## Er(0001)/InSe(0001) (P63/mmc) junction
r²SCAN+rVV10 results
remark: this method failed a lab check: work of separation
work of separation: 2.10 J/m²

## GaN covered by amorphous Be0.9Ti0.1O0.94N0.1
dielectric-dependent PBE0 results
remark: a learned potential made the glass
calculated insulator gap: 6.117 eV

## Cr2O3(0001)/Bi2Te3(0001) junction
r²SCAN+rVV10 results
work of separation: 0.42 J/m²
shortest distance across: 2.80 Å
interface dipole: -0.02 eV

## gallium replacing germanium or silicon at the interface of C49-TiSi2(010) on Si0.5Ge0.5(001), sheet concentration of 1.62×10¹⁴ atoms/cm²
HSE06 hybrid DFT results
remark: a nearly equal site gives another shift; an idealized interface; the same calculation in r2SCAN failed its lab check
electron barrier: 0.80 eV
hole barrier: 0.13 eV

## Ru/CdS(000-1) stack
r²SCAN with HSE06 band edges results
remark: this method failed a lab check: a barrier's change between two contacts on one III–V crystal; this method failed a lab check: a barrier's change between two nitrides or other such compounds on Si or Ge
electron barrier: 0.97 eV
hole barrier: 1.19 eV
lab value: Ru on CdS: Schottky barrier for electrons 0.75 eV (in hydrogen)

## RhSn2/ZnO(10-10) stack
r²SCAN with HSE06 band edges results
remark: this method failed its lab check
electron barrier: 0.11 eV
hole barrier: 2.39 eV

## CuGaSe2(110)/BP(110)
r²SCAN+rVV10 with HSE06 band edges results
valence offset (film less substrate): -0.18 eV
conduction offset (film less substrate): -0.76 eV

## MoNi on amorphous Al2O3
r2SCAN meta-GGA results
remark: a learned potential made the glass
work function of the parted electrode: 4.291 eV
unrelaxed work of separation: 1.794 J/m²

## Ti3Pd5/GaN(10-10) stack
r2SCAN meta-GGA results
interface energy: 0.58 J/m²

## I-42d CuGaTe2(110) on F-43m CdSe(110)
r²SCAN+rVV10 results
remark: this method missed its lab check
conduction offset (film less substrate): 0.96 eV

## Pnma Ni2Si(101) on P63/mmc AuSn(0001)
r²SCAN+rVV10 results
work of separation: 2.31 J/m²
shortest distance across: 2.48 Å
contact potential: 0.57 eV

## NbIr(101)/AlGa3N4(010) [wurtzite (11-20)] junction
r²SCAN+rVV10 results
shortest distance across: 1.98 Å
interface dipole: -0.03 eV

## VNi2/Ge(110) stack
r²SCAN with HSE06 band edges results
remark: this method failed its lab check
electron barrier: 0.57 eV
hole barrier: 0.08 eV

## zircon-structured ScPO4(100) with an Ag(001) overlayer
r²SCAN+rVV10 with HSE06 band edges results
electron barrier: 1.77 eV

## YbSi2(11-20)/PaAs(100) junction
r²SCAN+rVV10 results
work of separation: 1.58 J/m²
shortest distance across: 2.82 Å
contact potential: 0.71 eV

## cubic SrZrO3(100)/Sr2ZnN2(001)
r²SCAN+rVV10 with HSE06 band edges results
valence offset (film less substrate): -1.35 eV
conduction offset (film less substrate): 1.87 eV

## Fm-3m Pd(111) on P3121 Se(10-10)
r²SCAN+rVV10 with HSE06 band edges results
remark: this method failed a lab check: a barrier's change between two metals on one substrate
electron barrier: 1.01 eV
hole barrier: 0.56 eV

## TaBO4(110)/LaAsTe(001)
r²SCAN+rVV10 with HSE06 band edges results
valence offset (film less substrate): -4.18 eV
conduction offset (film less substrate): 0.66 eV

## Ni(111) on TiAl-ended Ti3AlN(111) (antiperovskite structure)
r²SCAN+rVV10 results
spacing: 1.97 Å

## P63/mmc Ti2InN(0001) on F-43m BAs(110)
r²SCAN+rVV10 results
remark: this method failed a lab check: work of separation
work of separation: 3.56 J/m²

## Zn/ZnTe(110) stack
r2SCAN meta-GGA results
interface energy: 0.67 J/m²

## Ag2BaSnSe4(010)/CaIn2P2(0001)
r²SCAN+rVV10 with HSE06 band edges results
valence offset (film less substrate): 0.23 eV
conduction offset (film less substrate): -0.04 eV

## Cd0.5Mg0.5S0.9375Te0.0625/In0.375Al0.625As0.9375P0.0625 on InP(110)
HSE06+SOC results
remark: this method failed a lab check: barrier for electrons
electron barrier from the first layer into the second: 0.265 eV

## Pnnm CaCl2(100) on R3m InSe(0001)
r²SCAN+rVV10 with HSE06 band edges results
valence offset (film less substrate): -3.45 eV
conduction offset (film less substrate): 2.48 eV

## TiOs on β-Ga2O3(010)
r2SCAN meta-GGA results
interface energy: -0.98 J/m²

## anti-CdI2-structured Ta2C(01−11) with a TiAl(101) overlayer
r²SCAN+rVV10 results
work of separation: 3.96 J/m²
work of adhesion (at most twice the metal's surface energy): 3.96 J/m²
contact angle: 21 degrees
spacing: 2.21 Å

## Re(0001) on LiCl(001) (rock salt structure)
r²SCAN+rVV10 with HSE06 band edges results
electron barrier: 3.85 eV

## RhSi on Si(001), with segregated As
r2SCAN meta-GGA results
interface energy: 1.28 J/m²

## YGa/AlSb(001) stack
r²SCAN with HSE06 band edges results
remark: this method failed its lab check
electron barrier: 0.65 eV
hole barrier: 0.92 eV

## I-42d AgAlTe2(101) on F-43m ThNiSn(110)
r²SCAN+rVV10 results
work of separation: 1.37 J/m²
shortest distance across: 2.52 Å
interface dipole: 0.92 eV

## PtIn2(110)/HfS2(0001) contact
r²SCAN+rVV10 with HSE06 band edges results
remark: this method failed a lab check: a barrier's change between two metals on one substrate
electron barrier: 0.23 eV
hole barrier: 1.62 eV

## ZrRu(111)/CoAsS(010) junction
r²SCAN+rVV10 results
shortest distance across: 2.22 Å
interface dipole: -1.09 eV